InGaZnO4 (indium gallium zinc oxide) in P2/m, gallium-site technetium, Ga and Zn ordered in rows, charge 0, spin 2, about Cs symmetry, nucleus: Tc with 5 O at 2.00 to 2.20 Å, part of the defect and with the most spin / HSE06 (remark: transition-metal guests' couplings missed their lab check; the orbital term is left out, and may be large) / principal ⁹⁹Tc hyperfine value (smallest in size): -190 MHz / principal ⁹⁹Tc hyperfine value (middle in size): -228 MHz / principal ⁹⁹Tc hyperfine value (largest in size): -293 MHz / core-polarization part of the isotropic ⁹⁹Tc hyperfine coupling: -72.9 MHz